Calculated properties

1. Na₃MoN₃ (space group C2/m): r2SCAN mean atomic volume 15 A^3/atom
2. Al₅B₁₂ (space group P6/mmm): r2SCAN mean atomic volume 9 A^3/atom
3. ZrAsF (space group P1): r²SCAN+rVV10 mean atomic volume 17 A^3/atom
4. Li4Co2(PO4)F5 (space group Cmc21): r²SCAN+U mean atomic volume 10 A^3/atom
5. LaFe2SbO6 (space group Cmc21): r2SCAN mean atomic volume 12 A^3/atom
6. GaAl3O6 (space group R-3): r2SCAN mean atomic volume 9 A^3/atom
7. Mg3RuO5 (space group P21/m): r2SCAN mean atomic volume 10 A^3/atom
8. AgCo₂O₄ (space group C2/m): HSE06 mean atomic volume 10 A^3/atom